Simulation summary

* orthorhombic Y2Pt2In (space group Cmmm, orthorhombic): r²SCAN width of hyperbolic range 0.00 eV, mean interband ε2 from 800 to 2500 nm 30
* hexagonal NaEuPt2P2 (space group P6_3/mmc, hexagonal): r²SCAN width of hyperbolic range 0.50 eV, mean interband ε2 from 800 to 2500 nm 24
* monoclinic La3U2Tc4 (space group C2/m, monoclinic): r²SCAN width of hyperbolic range 0.00 eV, mean interband ε2 from 800 to 2500 nm 53
* tetragonal PdTl2 (space group I4/mcm, tetragonal): r²SCAN width of hyperbolic range 0.00 eV, mean interband ε2 from 800 to 2500 nm 59
* tetragonal Ta3Nb4Rh (space group P4/mmm, tetragonal): r²SCAN width of hyperbolic range 0.00 eV, mean interband ε2 from 800 to 2500 nm 60
* tetragonal CrFe7 (space group I4/mmm, tetragonal): r²SCAN width of hyperbolic range 0.00 eV, mean interband ε2 from 800 to 2500 nm 50
* Y2NiRh (space group P21/m): r²SCAN width of hyperbolic range 0.00 eV, mean interband ε2 from 800 to 2500 nm 25
* La3Ag2Ga4 (space group C2/m): r²SCAN width of hyperbolic range 0.00 eV, mean interband ε2 from 800 to 2500 nm 31
* tetragonal CaZnIn5 (space group P4/mmm, tetragonal): r²SCAN width of hyperbolic range 0.00 eV, mean interband ε2 from 800 to 2500 nm 48
* rhombohedral Mg4PdAu3 (space group R-3m, rhombohedral): r²SCAN width of hyperbolic range 0.00 eV, mean interband ε2 from 800 to 2500 nm 32
* rhombohedral La6CoPdPt2 (space group R3, rhombohedral): r²SCAN width of hyperbolic range 0.00 eV, mean interband ε2 from 800 to 2500 nm 38
* hexagonal LaRh3Pt2 (space group P6/mmm, hexagonal): r²SCAN width of hyperbolic range 0.00 eV, mean interband ε2 from 800 to 2500 nm 56
* tetragonal Zr4IrAl (space group I422, tetragonal): r²SCAN width of hyperbolic range 0.00 eV, mean interband ε2 from 800 to 2500 nm 65
* Sr2Pd4Ge3As (space group P-4m2): r²SCAN width of hyperbolic range 0.00 eV, mean interband ε2 from 800 to 2500 nm 38
* tetragonal Sr2Rh4SnGe3 (space group P-4m2, tetragonal): r²SCAN width of hyperbolic range 0.00 eV, mean interband ε2 from 800 to 2500 nm 41
* orthorhombic Cu8ZnAl4 (space group Pmm2, orthorhombic): r²SCAN width of hyperbolic range 0.00 eV, mean interband ε2 from 800 to 2500 nm 46